DFT results

[DFT-PBEsol] Li6PO5Cl (F-43m): K0 = 65 GPa
[EAM (force field)] triclinic Co9AgCu2 (P-1), P-1 site ordering, fraction of unlike pairs = 50%: volume = 11.8 Å³/atom
[hybrid DFT (HSE06)] RbRuO3 (P21/c), on the lattice of KRuO3 (remark: doubtful): maximum site-projected spin moment = 0.654 μ_B
[SevenNet-0 (machine-learned potential)] tetragonal Sc3VCo4 (P4/mmm): formation energy from the elements = -0.34 eV/atom
[PET-OMat-S (machine-learned potential)] Sr6CTeCl6 (P4/mmm): formation energy from the elements = -1.83 eV/atom
[DFT-PBEsol] orthorhombic TaNbW6 (Cmmm): calculated energy band gap = 0.00 eV
[DFT-PBEsol] monoclinic TiSn3S4Te4 (C2): formation energy from the elements = -0.43 eV/atom
[PET-OMat-S (machine-learned potential)] Rb4KNaLi2Te4 (I-42m): lowest zone-center optical phonon frequency (negative if imaginary) = 25.30 cm⁻¹
[DFT-PBEsol] Pd2AuSn (Pmmm): formation energy from the elements = -0.37 eV/atom
[DFT (LDA)] tetragonal Ti3Au (P4/mmm) (remark: doubtful: it includes the strain energy of another functional's geometry): formation energy from the elements = -0.24 eV/atom
[DFT-PBEsol] tetragonal BiAsO4 (I4_1/amd): formation energy from the elements = -1.37 eV/atom [expt.: BiAsO4 (phase not stated): formation enthalpy = -795.21 kJ/mol (298.15 K)]
[DFT-PBEsol] tetragonal TaRhNi2 (P4/mmm): calculated energy band gap = 0.00 eV
[HSE12s+SOC] PtPd2Au (P4/mmm): lowest zone-center optical phonon frequency (negative if imaginary) = 77.11 cm⁻¹
[DFT-PBEsol] tetragonal CaZnBiSb (I4/mmm): volume = 25.5 Å³/atom
[DFT-PBEsol] cubic Na2LiGaF6 (Fm-3m): K0 = 58 GPa
[DFT-PBEsol] Sc2PdSi2 (C2/m): formation energy from the elements = -0.99 eV/atom